[r²SCAN] Zr at the Σ3 (112)[1-10] symmetric tilt grain boundary in fcc Al, substituting for Al 3.1 Å from the boundary plane, one solute atom per 0.78 nm² (remark: this method missed its lab check; may depend on the cell's size): segregation energy ΔE_seg from a bulk Al substitutional site (negative if bound) = -0.29 eV